r2SCAN+rVV10 with HSE06 band edges predicts that Pnnm CaCl2(010) on R-3m LaCuO2(11-20) has a valence-band edge of CaCl<sub>2</sub> above that of LaCuO<sub>2</sub> of -0.937 eV and a conduction-band edge of CaCl<sub>2</sub> above that of LaCuO<sub>2</sub> of 2.29 eV.